Calculated properties

Task: estimate the MACE-MPA-0 (machine-learned potential) result for In3Ga2AlP2As4 (space group P1, no. 1).
Answer: longitudinal wave speed c_L in a polycrystal 4.601 km s⁻¹, polycrystalline transverse sound velocity 2.444 km s⁻¹ and Debye temperature from elastic constants 276.2 K